First-principles data

When the K interstitial (K<sub>i</sub>) in wurtzite beryllia is calculated with hybrid DFT (HSE06) (remark: this charge state isn't settled), the closest potassium–oxygen distance, charge state -1 is 2.10 Å.
We ran hybrid DFT (HSE06) on the K interstitial (K<sub>i</sub>) in hexagonal germania and found that its closest potassium–oxygen distance, charge state +1 is 2.39 Å.
When K incorporated on the La sublattice (K<sub>La</sub>) in hexagonal lanthana [P-3m1] is calculated with DD-RSH-CAM (remark: this charge state isn't settled), the closest potassium–oxygen distance, charge state +2 is 2.44 Å, the distance of the K atom from the lattice site, charge +2 is 0.27 Å, the closest potassium–oxygen distance, charge state 0 is 2.43 Å, the distance of the K atom from the lattice site, charge 0 is 0.25 Å, the closest potassium–oxygen distance, charge state -2 is 2.57 Å and the distance of the K atom from the lattice site, charge -2 is 0.07 Å.
We ran DFT (r2SCAN) on the K interstitial (K<sub>i</sub>) in YAG (yttrium aluminum garnet) [Ia-3d] and found that its closest potassium–oxygen distance, charge state +1 is 2.17 Å.